Calculated properties

formula, space group, case, method, remark, E_form [eV]
monoclinic Ba₂HgAsBi, "Cc, monoclinic", "Hᵢ⁰ center, 30-atom host supercell, chemical potentials taken from the elemental phases", GGA-PBEsol, -, 0.61
Ag₂MoBr₆, -, "Va_Ag⁰ center in a sheet, 36-atom host supercell, chemical potentials taken from the elemental phases", HSE, doubtful: it includes the strain energy of another functional's geometry, 1.29
tetragonal VPd₅Au₂, "I4/mmm, tetragonal", "Hᵢ⁰ center, 32-atom host supercell, chemical potentials taken from the elemental phases", r²SCAN, "doubtful: the cells may be in different spin or electronic states, so their differences needn't come from the stated change", -0.31
rhombohedral MgZn₆O₇, "R3, rhombohedral", "Hᵢ⁰ center, 28-atom host supercell, chemical potentials taken from the elemental phases", AM05, doubtful: it includes the strain energy of another functional's geometry, 1.32
tetragonal Ag₅Cu₄, "I4mm, tetragonal", "Va_Ag⁰ center (site 4 of 5), supercell of 36 atoms, under silver-rich conditions", HSE, doubtful: it includes the strain energy of another functional's geometry, 0.78
tetragonal HfZrO₄, "I4₁md, tetragonal", "Va_Hf⁰ center, 24-atom host supercell, chemical potentials taken from the elemental phases", GGA-PBEsol, -, 16.62
hexagonal Sc₃C₂Sb, "P6₃/mmc, hexagonal", "Sc_Sb⁰ center, 36-atom host supercell, chemical potentials taken from the elemental phases", HSE, doubtful: it includes the strain energy of another functional's geometry, 0.88
monoclinic RbNaCuAs, "P2₁/m, monoclinic", "Cu_As⁰ center, 32-atom host supercell, chemical potentials taken from the elemental phases", GGA-PBEsol, -, 3.42
cubic NpPd₃, -, "Va_Pd⁰ center, supercell of 32 atoms, under palladium-rich conditions", r²SCAN, doubtful: it includes the strain energy of another functional's geometry, 0.25
tetragonal Ag₂HgSnTe₄, "I4̄2m, tetragonal", "Te_Ag⁰ center, 32-atom host supercell, chemical potentials taken from the elemental phases", MACE-MPA-0+D3(BJ) (machine-learned potential), -, 0.92
quadruple perovskite SrFe₄Cu₃O₁₂, "Im3̄, cubic", "Va_O⁰ center, 40-atom host supercell, chemical potentials taken from the elemental phases", GGA-PBEsol, doubtful, 2.58
YScIn2N4, Cmmm, "neutral Y vacancy, 32-atom cell, from the pure elements", r2SCAN+D3(BJ)-ATM, -, 9.35